film of P<sub>2</sub>O<sub>5</sub> (100) (Pnma) on AgGaTe<sub>2</sub> (110) (I-42d)
functional: r2SCAN+rVV10
interfacial work of separation: 0.129 J/m²
minimum interfacial distance: 3.07 angstrom
interface dipole potential: -0.0247 eV

Im-3m Nb(110) on R-3c GaF3(10-14)
functional: r2SCAN+rVV10
minimum interfacial distance: 2.10 angstrom
interface dipole potential: -2.83 eV

film of MoP<sub>2</sub> (010) (Cmc2<sub>1</sub>) on AgCu<sub>2</sub>PS<sub>4</sub> (110) (Pmn2<sub>1</sub>)
functional: r2SCAN+rVV10
remark: this method failed a lab check: work of separation
interfacial work of separation: 0.474 J/m²

SrS (100) (Fm-3m)/NaBr (100) (Fm-3m) heterointerface
functional: r2SCAN+rVV10 with HSE06 band edges
valence band step from the substrate to the film: 1.58 eV
conduction band step from the substrate to the film: -0.342 eV

film of 6H SiC (0001)B on ZrS<sub>2</sub> (0001) (P-3m1)
functional: r2SCAN+rVV10
interfacial work of separation: 0.735 J/m²
minimum interfacial distance: 2.19 angstrom
interface dipole potential: -0.322 eV

P6422 TaSi2(10-10) on P21/c LaVO4(001)
functional: r2SCAN+rVV10
remark: this method failed a lab check: work of separation
interfacial work of separation: 1.63 J/m²

film of Pt (100) (Fm-3m) on Ta<sub>3</sub>N<sub>5</sub> (023) (Cmcm)
functional: r2SCAN+rVV10
remark: this method failed a lab check: work of separation
interfacial work of separation: 2.49 J/m²

amorphous Tb2O3 on GaN
functional: dielectric-dependent PBE0
remark: a learned potential made the glass; 4f levels left out
theoretical electronic band gap of the insulating layer: 5.16 eV